DFT results

With PBEsol, we obtain for ordered Rb2Se0.5Te0.5 (P4/mmm, #123) a minimum optical phonon frequency ω_min at the Γ point (imaginary modes negative) of 47.98 cm⁻¹, a mean high-frequency relative permittivity of 3.478, a directionally averaged lattice thermal conductivity κ_L at 300 K of 1.301 W/m·K, a 300 K lattice thermal conductivity (LTC) transverse to the c axis of 1.326 W/m·K, a c-axis lattice thermal conductivity at 300 K of 1.249 W/m·K and a mean κ_lat of the monoisotopic crystal at T = 300 K of 1.306 W/m·K. Calculations on ordered BeSe0.25Te0.75 (P-4m2, #115) with GFN1-xTB (tight binding) yield a bulk modulus K of 86 GPa. Calculations on In5AlN6 (Pmm2, #25) with PBEsol (remark: without LO-TO splitting) yield a highest phonon wavenumber at q = 0 (without LO–TO splitting) of 657 cm⁻¹. With PBEsol, we obtain for Ga2SbS4 (I4/m, #87) (under biaxial strain of +0.8% in the (001) plane) (remark: doubtful: a missing or small moment may come from starting with too little spin, or none) a theoretical band gap of 0.00 eV.